DFT results

When TiRhSb (#216) (with the lattice vectors of TiRhBi) is calculated with r²SCAN, the average nearest-neighbor distance ⟨dNN⟩ is 2.701 Å and the mean bond length between the Sb site and its 4 nearest neighbours is 2.701 Å. We ran r²SCAN on TaVPd₁₀ (#12) (with the lattice vectors of HfTaPd₁₀) and found that its average nearest-neighbor distance ⟨dNN⟩ is 2.731 Å and its mean bond length between the V site and its 12 nearest neighbours is 2.765 Å. When KNaCdSe₂ (#119) (with the lattice vectors of KNaCdTe₂) is calculated with r²SCAN, the average nearest-neighbor distance ⟨dNN⟩ is 3.060 Å and the mean bond length between the Se site and its 4 nearest neighbours is 2.814 Å. When TiVGe₂Si₂ (#5) (with the lattice vectors of TiNbGe₂Si₂) is calculated with r²SCAN, the average nearest-neighbor distance ⟨dNN⟩ is 2.588 Å and the mean bond length between the V site and its 14 nearest neighbours is 2.899 Å. When Ca2Au2AsP (P3m1) (+5.4% shear strain between [0001] and [11-20]) is calculated with PBEsol, the average nearest-neighbor distance ⟨dNN⟩ is 2.681 Å, the shortest center-to-vertex distance in the Ca coordination polyhedron is 3.062 Å and the distance from Ca to its farthest first-shell neighbor is 3.285 Å. We ran r²SCAN on La₂GeMoO₈ (#82) (under biaxial strain of +2.4% in the (001) plane, other dimensions fixed) and found that its average nearest-neighbor distance ⟨dNN⟩ is 1.913 Å, its shortest center-to-vertex distance in the Ge coordination polyhedron is 1.797 Å and its distance from Ge to its farthest first-shell neighbor is 1.797 Å. We ran r²SCAN on ordered Cd₀.₅Zn₀.₅Te (#160) (applied [11̄00]–[0001] shear of +6.75%) and found that its average nearest-neighbor distance ⟨dNN⟩ is 2.695 Å, its shortest center-to-vertex distance in the Te coordination polyhedron is 2.647 Å and its distance from Te to its farthest first-shell neighbor is 2.830 Å. We ran r²SCAN on SiO₂ (#9) (under biaxial strain of +1.6% in the (010) plane, other dimensions fixed) and found that its average nearest-neighbor distance ⟨dNN⟩ is 1.609 Å, its shortest center-to-vertex distance in the Si coordination polyhedron is 1.606 Å and its distance from Si to its farthest first-shell neighbor is 1.615 Å. We ran r²SCAN on ScCo4Zn (F-43m) (+4.5% uniaxial strain along [111], other dimensions held) and found that its average nearest-neighbor distance ⟨dNN⟩ is 2.537 Å, its shortest center-to-vertex distance in the Zn coordination polyhedron is 2.804 Å and its distance from Zn to its farthest first-shell neighbor is 3.009 Å. We ran r²SCAN on TiNb₅W₂Al₄ (#107) (applied [110]–[001] shear of +1.2%) and found that its average nearest-neighbor distance ⟨dNN⟩ is 2.777 Å, its shortest center-to-vertex distance in the Ti coordination polyhedron is 2.780 Å and its distance from Ti to its farthest first-shell neighbor is 3.354 Å. We ran r²SCAN on ordered In₀.₈Ga₀.₂N (#166) (with the lattice vectors of Sc₄GaN₅) and found that its average nearest-neighbor distance ⟨dNN⟩ is 2.209 Å and its mean bond length between the In site and its 6 nearest neighbours is 2.246 Å. We ran r²SCAN on Ir2PdAl3 (P4/mmm) (on the lattice of Ir2PdGa3) and found that its average nearest-neighbor distance ⟨dNN⟩ is 2.627 Å and its d_avg (Al site to first-shell neighbours) is 2.762 Å.